Calculated properties

Calculations on LuF₃ [No. 164] with DFT (PBE) yield a lattice constant a of 3.926 Å, a cell length c of 4.315 Å, a theoretical density of 6.689 g/cm3, a mean nearest-neighbor separation of 2.235 Å and a minimum interatomic distance of 2.157 Å. As measured, LuF3 (Pnma) has a density of 8.44 g/cm³.

Calculations on ordered Ba₀.₅Sr₀.₅TiO₃ [No. 160] with DFT (PBE) yield a lattice constant a of 5.664 Å and a cell length c of 13.96 Å.